Computed values

| Compound | System | Theory | Remark | Result |
|---|---|---|---|---|
| adsorbed SF4 on unpassivated Si(100) with a p(2×2) buckled-dimer reconstruction | coverage 0.85 per nm², reacted: split into SF (on Si) and 3 × F (on Si), 3 S-F bonds opened | rev-vdW-DF2//r²SCAN+rVV10 | the same calculation in r2SCAN+rVV10 missed its lab check; other products may be lower | reactive adsorption energy from the gas (negative if exothermic) -8.15 eV |
| HCOOH/amorphous InGaZnO4 adsorption system with a bare substrate | molecularly adsorbed at 0.86 per nm² | RPBE-D3//r²SCAN+rVV10 | not checked against measurements; one small patch, and a learned potential made the glass; at best metastable, as a reacted form is lower in r2SCAN+rVV10 | adsorption energy (negative if bound) -1.19 eV |
| amorphous SiO2 with a surface Si-CH3 density of 4.1 nm⁻² | etch step (*O)3Si(CH3) + HCl(g) → (*O)3SiCl + CH4(g) (HCl replacing CH3), Si center with bond distances of 1.61, 1.64 and 1.66 Å to O and 1.84 Å to C before reaction, 1.84 Å bond cleaved, 1.45 nm² simulation cell | r²SCAN+rVV10 | one patch of a glass that a learned potential made; one site of one small amorphous model | calculated gap of the thin slab with its surface states (before the step) 6.14 eV; calculated gap of the thin slab with its surface states (at the transition state) 5.15 eV |
| OH-covered monoclinic HfO2(-111) (2.3 terminal OH nm⁻², 2.3 bridging OH nm⁻²) | band of the bend of OH bonded to two Hf (the highest in wavenumber of 5 such; 2 modes per cell) at the reacting site after the step (O)2HfCl2* + H2O → (O)2HfCl(OH)* + HCl (earlier: HfCl4 binds at O-H and loses Cl as HCl, then the grafted group loses Cl as HCl to another O-H), 1.3 nm² surface cell | r²SCAN+rVV10 | such values missed their lab check in r2SCAN+rVV10; the product may have lower forms | harmonic wavenumber (intensity-weighted mean) 1076 cm-1; harmonic wavenumber with D in place of H 780 cm-1 |
| bare Ru(0001) slab | reaction [C4H7O]* + Ru(chd)(CO)3 → [C4H7O]Ru(chd)(CO)2* + CO (Ru(chd)(CO)3 = tricarbonyl(1,3-cyclohexadiene)ruthenium) at a full inhibitor layer of butanal (bound by butanal → C4H7O* + ½ H2; 3.8 per nm²), surface cell area 1.57 nm² | optB88-vdW//r²SCAN+rVV10 | not checked against measurements | reaction energy (from the separated reactants to the adsorbed products) 0.99 eV; reaction energy (from the separated reactants to the separated products) 1.00 eV |
| Ta vacancy on the Si/Ta-terminated (101) surface of CuAl2-type Ta2Si | bulk-terminated, minimum-surface-energy termination | DFT-r2SCAN | this method missed its lab check on pure metals' adatoms; a lower path may exist; uses lower magnetic states in which it wasn't relaxed; this ideal face wouldn't be stable in equilibrium | migration barrier (across [-1-11]) 3.37 eV |
| a-TiO2 (4.1 OH/nm²) | reaction O-H* + SiMe3(NMe2) → O-SiMe3* + HNMe2 (SiMe3(NMe2) = (dimethylamino)trimethylsilane), surface cell area 1.46 nm² | optB88-vdW//r²SCAN+rVV10 | not checked against measurements; one patch of a glass that a learned potential made | reaction energy (from the separated reactants to the adsorbed products) -1.77 eV; reaction energy (from the separated reactants to the separated products) -1.32 eV; desorption energy of the gaseous product 0.45 eV |
| thermal ALD of Ir on Ir(111) from Ir(EtCp)(chd), then O2, then NH3 | doses: 10 Pa for 2 s then 100 Pa for 10 s then 100 Pa for 10 s, with 5 s purges, chd: 1,3-cyclohexadiene | a mean-field microkinetic model on r²SCAN+rVV10//rev-vdW-DF2 (worse than guessing on published processes) | this model missed its lab check; the model has no sink for the precursor's carbon, so any that stays limits growth | lowest temperature of the ALD window (scanned from 50 to 400 °C) 325 °C |
| the gas-phase dissociative electron attachment e⁻ + MoCl2(PMe3)2 → MoCl2(PMe3)⁻ + PMe3 | - | r²SCAN-D4//ωB97X-D3(BJ) | not checked against measurements; a ground state's spin is unsure | thermochemical threshold energy at 0 K 0.56 eV |
| surface reaction Mo(NH2)F2(ads) → Mo(NH)F2(ads) + H(ads) on the Mo/N-terminated (001) plane of β-Mo2N | - | harmonic transition-state theory on RPBE//rev-vdW-DF2 | - | log10 of the forward rate constant in s⁻¹ (200 °C) 2.7; log10 of the forward rate constant in s⁻¹ (300 °C) 4.6; log10 of the forward rate constant in s⁻¹ (400 °C) 5.9; log10 of the backward rate constant in s⁻¹ (300 °C, per site at unit coverages) 1.9 |
| bare Mo(110) slab | 1,3-diisopropylimidazol-2-ylidene adsorbed, surface cell area 1.12 nm² | transition-state theory on rev-vdW-DF2//r²SCAN+rVV10 | this method missed its lab check on desorption | Arrhenius activation energy of molecular desorption (250 °C) 3.54 eV; log10 of the rate constant of molecular desorption in s⁻¹ (150 °C) -22.8; log10 of the rate constant of molecular desorption in s⁻¹ (250 °C) -14.7; log10 of the rate constant of molecular desorption in s⁻¹ (350 °C) -9.2; log10 of the rate constant of molecular desorption in s⁻¹ (450 °C) -5.3 |